Computed values

| crystal | symmetry | case | functional | remark | result |
|---|---|---|---|---|---|
| CuGe2LaNi | I-4m2 | - | DFT-r2SCAN | - | resistivity ρ at 300 K 16.6 μΩ-cm |
| Al2La6O | Fm-3m | under uniaxial strain of +0.75% in the [110] direction | MACE-MPA-0 (machine-learned potential) | - | strain energy per atom 0.264 meV/atom; longitudinal stress in uniaxial tension (+) or compression (−) 0.403 GPa |
| Co2CuIn6Pd3 | R-3 | - | DFT-r2SCAN | - | ΔH_f -0.09 eV/atom |
| SrZnTeO5 | C2/c | - | DFT-r2SCAN | without LO-TO splitting | highest optical phonon frequency at Γ 792 cm-1 |
| ordered Sn0.125Ge0.125Si0.75 | Pmm2 | +4.5% shear deformation between [010] and [001] | SevenNet-0 (machine-learned potential) | - | strain energy per atom 5.511 meV/atom; shearing stress (τ) 1.782 GPa |
| AlInPBi | Pmm2 | - | DFT-HSE06 | - | theoretical bandgap 0.00 eV |
| Co2NbRh | P4/mmm | - | DFT-r2SCAN | - | ΔH_f -0.17 eV/atom |
| Cu2ZnHfSe4 | I-42m | - | r2SCAN+SOC | - | average volume per atom 22.9 Å^3/atom |